{"formula": "F-terminated β-Ga₂O₃(010) (11.6 F/nm²)", "case": "reaction Ga(NMe2)2* + F* → Ga vacancy + GaF(NMe2)2(g) at a top Ga atom (originally bonded to 3 F and 2 O), 1.37 nm² cell", "xc": "ωB97M-V//r2SCAN+rVV10", "remark": "not checked against measurements; a state may be metastable; the surface is metastable, as it has a lower form", "E_des(etch product) [eV]": 5.75}
{"formula": "InMe3 adsorbed on 4H-SiC(0001), with one OH on each top Si atom", "case": "coverage 1.02 per nm², intact", "xc": "RPBE-D3//r2SCAN+rVV10", "remark": "not checked against measurements; an idealized termination", "binding energy to the surface (negative if bound) [eV]": -0.53}
{"formula": "AlN(0001) with 0.75 ML NH₂ + 0.25 ML NH₃ on the surface Al atoms", "case": "reaction Mo(cht)(CO)3 → Mo(cht)(CO)2* + CO (Mo(cht)(CO)3 = tricarbonyl(cycloheptatriene)molybdenum), 1.00 nm² cell", "xc": "ωB97M-V//r2SCAN+rVV10", "remark": "r2SCAN+rVV10 missed its lab check on barriers; the polar slab has an unscreened field", "transition-state energy relative to the adsorbed state [eV]": 1.61, "transition-state energy referenced to the reactants at infinite separation [eV]": 0.84}
{"formula": "atomic F adsorbed on bare rutile SnO2(110)", "case": "coverage 0.78 per nm²", "xc": "r2SCAN+rVV10", "remark": "not checked against measurements; the gap nearly closes, so it's sensitive to the cell and method; depends on the slab's thickness", "binding energy to the surface (negative if bound) [eV]": -2.60, "adsorption energy using one-half the total energy of free F₂ as the zero [eV]": -1.74}
{"formula": "formation of MoCl* and Cl* from MoCl₂* on the Mo/N-terminated β-Mo₂N(001) slab", "xc": "optB88-vdW//rev-vdW-DF2", "remark": "the same calculation in rev-vdW-DF2 missed its lab check", "ETS − EIS, with the adsorbed reactant as initial state [eV]": 0.67}
{"formula": "diamond(111), with one H on each top C atom", "case": "etch step (*C)3CH + H2O(g) → (*C)3C(OH) + H2(g) (H2O replacing H), 0.88 nm² cell", "xc": "HSE06-D3(BJ)//r2SCAN+rVV10 with a CCSD(T) cluster correction", "remark": "not checked against measurements", "reactant adsorption energy before reaction (negative means binding) [eV]": -0.10, "reaction energy from the separated reactants to the separated products [eV]": 0.93, "energy of the adsorbed products relative to the separated reactants, before desorption [eV]": 0.86, "ΔE_des of the gaseous product [eV]": 0.06}
{"formula": "BN", "sg": "#216", "case": "(111) coherent twin boundary, a rotation twin, under 3% tensile strain along the plane's normal, counting the work against that constant stress", "xc": "LDA on r2SCAN geometries", "remark": "not checked against measurements", "fault energy per unit area [mJ/m²]": 35.0}
{"formula": "a-InZnO (In:Zn = 2:1)", "case": "O atom (bonded to 4 In; 3.42 Å from the defect) at an O vacancy (charge +2; the missing O was bonded to 3 In; nearest metals In at 2.2 Å, In at 2.2 Å, In at 2.8 Å, In at 3.3 Å and In at 3.6 Å)", "xc": "r2SCAN", "remark": "such values missed their lab check; a learned potential made the glass; includes a lasting rearrangement of the glass", "¹⁷O quadrupole coupling constant (C_Q) [MHz]": -1.95, "EFG asymmetry parameter η": 0.24}
{"formula": "the aqueous cleavage of the Ge-Ge bond of Ge(GeH3)(OH)2-GeH3 (a cluster model of germanium) by HF with acetic acid", "case": "3 further explicit waters, etchant at 1 mol/L, its parts already together, associative path", "xc": "ωB97M-V/C-PCM//B3LYP-D4", "remark": "this method missed its lab check", "ΔG(separated reactants → reactant complex) at 25 °C [kJ mol⁻¹]": 11.0, "first transition-state Gibbs energy referenced to infinitely separated reactants (germanium–fluorine bond formation and 2 hydrogen transfers, 25 °C) [kJ mol⁻¹]": 56.0, "free energy of intermediate 1 (adduct) at 25 °C with respect to the separated reactants [kJ mol⁻¹]": 6.0, "free energy of the second transition state (Ge–Ge bond breaking with hydrogen transfer) with respect to the isolated reactants at 25 °C [kJ mol⁻¹]": 129.4, "G_rel of intermediate 2 after bond scission and attachment of a new group to the center (25 °C, reference: separated reactants) [kJ mol⁻¹]": 125.3, "G(TS3, 2 H transfers) − ΣG(isolated reactants) at 25 °C [kJ mol⁻¹]": 144.8}
{"formula": "amorphous InGaZnO4 (cooled at 3 K/ps)", "case": "O atom (bonded to 1 In, 1 Ga and 2 Zn; 3.73 Å from the defect) at interstitial H (charge -1; as a hydroxyl; nearest metals Zn at 2.3 Å, Zn at 2.5 Å, In at 2.6 Å, In at 2.6 Å and Ga at 3.0 Å)", "xc": "r2SCAN", "remark": "such values missed their lab check; a learned potential made the glass; it may ionize in a larger cell; metals trap two of the electrons, and in HSE06 such forms are almost never as stable as charge +1", "¹⁷O quadrupole coupling constant (C_Q) [MHz]": -3.60, "EFG asymmetry parameter η": 0.70}
{"formula": "W (110), bare", "case": "full inhibitor layer of ethanol (bound by EtOH → C2H5O* + ½ H2), 1.48 nm² cell, 6.7 molecules per nm²", "xc": "r2SCAN+rVV10", "mean O-W bond length to the surface [Å]": 2.15, "mean Bader (QTAIM) charge of a molecule's largest adsorbed fragment [e]": -0.67, "change in surface dipole moment per simulation cell from the uninhibited surface (positive when its positive end faces outward) [e Å]": 1.78}
{"formula": "an isolated pair of neutral Rb and Cs atoms", "case": "lowest electronic state found", "xc": "scalar-relativistic r2SCAN", "E_HOMO at R = 0.35 Å [eV]": -3.52, "E_HOMO at R = 0.4 Å [eV]": -3.50, "E_HOMO at R = 0.45 Å [eV]": -4.41, "E_HOMO at R = 0.5 Å [eV]": -3.99, "E_HOMO at R = 0.6 Å [eV]": -4.61, "E_HOMO at R = 0.7 Å [eV]": -3.25}
{"formula": "the reaction SiH2I* → SiHI* + H* on Ni/Si-terminated NiSi(111)", "xc": "r2SCAN+rVV10//rev-vdW-DF2", "remark": "the same calculation in rev-vdW-DF2 missed its lab check", "ETS − EIS, with the adsorbed reactant as initial state [eV]": 0.36}
{"formula": "HfCp(NMe2)3 adsorbed on a free monolayer of MoS2", "case": "coverage 0.72 per nm², intact", "xc": "HSE06-D3//r2SCAN+rVV10", "remark": "not checked against measurements", "binding energy to the surface (negative if bound) [eV]": -1.07}
{"formula": "a 6-atom Sb cluster on Ru(0001)", "case": "lowest heaped or upright form", "xc": "r2SCAN+rVV10", "r_min(Sb-Sb) within the cluster [Å]": 2.97, "distance to the nearest surface Ru atom [Å]": 2.59, "cluster net charge from Bader analysis [e]": 0.89, "sum of the Hirshfeld spin moments of the cluster atoms [μB]": 0.0, "adhesion energy of the cluster to the support, without cluster relaxation energy (positive = attractive) [eV]": 15.60}
{"formula": "the reaction Sc(acac)3(g) + 3 [AlI3]2(g) + 6 H2(g) → Al3Sc(s) + 3 Al(acac)I2(g) + 12 HI(g)", "case": "acac: acetylacetonate", "xc": "ωB97M(2) with measured sublimation enthalpies and rev-vdW-DF2's formation energy of the solid", "remark": "the same calculation in ωB97M-V missed its lab check", "enthalpy change of the reaction at 298 K [eV]": 12.20}
{"formula": "gas-phase dissociation styrene → Ph + C2H3", "xc": "ωB97M-V//ωB97X-D3(BJ)", "remark": "not checked against measurements", "energy required to break the bond at T = 0 K [eV]": 4.94}
{"formula": "amorphous SiO₂ with 4.1 OH per 100 Å² of surface", "case": "reaction O-H* + CCTBA → O-Co2(CO)6(C6H10·H)* (CCTBA = dicobalt hexacarbonyl tert-butylacetylene), 1.45 nm² cell, gas at 10 Pa", "xc": "transition-state theory on optB88-vdW//r2SCAN+rVV10", "remark": "r2SCAN+rVV10 missed its lab check on sticking probabilities; one patch of a glass that a learned potential made; the adsorbed and transition states count from slightly different forms of the surface; the reference surface relaxed to a lower form; the slab has a lower form; with estimated vibrations", "log10 of the forward rate constant from the adsorbed state (s⁻¹) at 250 °C": -0.8}
{"formula": "gaseous AlH2(NHMe)", "case": "name: dihydrido(methylamido)aluminium", "xc": "ωB97M-V//ωB97X-D3(BJ)", "N 2p weight in the hole orbital created by vertical ionization [%]": 77, "H 1s weight in the hole orbital created by vertical ionization [%]": 11, "Al 3p weight in the hole orbital created by vertical ionization [%]": 7, "RMS radius of the vertically ionized orbital [Å]": 1.4}
{"formula": "B-for-Al substitution at the (112̄0) 180° domain wall of wurtzite-structure AlN", "case": "the armchair inversion boundary, charge 0, one defect per 107 Å² of wall", "xc": "HSE06 on r2SCAN+rVV10 geometries", "remark": "not checked against measurements", "energy of attraction between the defect and the domain wall (negative if they repel) [eV]": 0.218, "absolute domain-to-domain energy difference of the defect [eV]": 0.000}
{"formula": "La-doped HfO2/SiO2 on Si(001)", "case": "Si atom (bonded to 3 Si at 2.35 to 2.42 Å; 0.0 Å from the defect's centre; 0.4 Å into the Si from the Si/SiO2 interface at the channel's lower face) at a Si dangling bond (backed by three Si) (charge -1; 0.4 Å into the Si from the Si/SiO2 interface at the channel's lower face) in a stack", "xc": "r2SCAN ΔSCF on HSE06 geometries", "remark": "atoms' shifts narrowly missed their lab check; one small model of the interface; the frozen core made Si's shifts 12% too large in test molecules", "Si 2p core-level shift relative to the mean binding energy inside defect-free Si [eV]": -1.53}
{"formula": "gaseous Fe(C4H6)⁻", "case": "anion of: (butadiene)iron", "xc": "ωB97M-V//ωB97X-D3(BJ)", "remark": "a ground state's spin is unsure; spin-contaminated", "multiplicity of the electronic ground state": 4}
{"formula": "O vacancy holding one H in amorphous In-Zn oxide (In:Zn = 1:5)", "case": "mean over sites, Fermi level at the conduction band minimum, against ½O2 and ½H2", "xc": "HSE06 (relaxed in HSE06)", "remark": "a learned potential made the glass; not checked against measurements; some of its traps are shallow in r2SCAN, and may ionise in a larger cell", "energy required to form the defect in charge state -1 [eV]": 4.47}
{"formula": "SiO₂ on Si₀.₇₅Ge₀.₂₅(001) biaxially strained to the Si lattice constant", "case": "Si atom (bonded to 4 O at 1.60 to 1.63 Å; 3.1 Å from the defect's centre; 1.4 Å into the amorphous SiO2 from the interface) at interstitial H (charge -1; 3.3 Å into the amorphous SiO2 from the interface) in a stack", "xc": "PBEsol ΔSCF on HSE06 geometries", "remark": "atoms' shifts narrowly missed their lab check; one small model of the interface; the alloy is an ordered stand-in; a bond of the stack has broken; the frozen core made Si's shifts 12% too large in test molecules", "change in the same atom's Si 2p binding energy on introducing the defect [eV]": -0.26, "Si 2p chemical shift due to initial-state effects, relative to the same atom in the defect-free system [eV]": -0.25, "ΔEB^final(Si 2p), screening term only, vs. the same atom without the defect [eV]": -0.01}